Benchmark for MnPt2Al (Fm-3m)

Lattice constant a. Calculations give 6.131 Å with DFT-PBEsol and 6.195 Å with DFT-PBE. Experiment gives 6.24 Å (L2_1, some L1_0 phase present).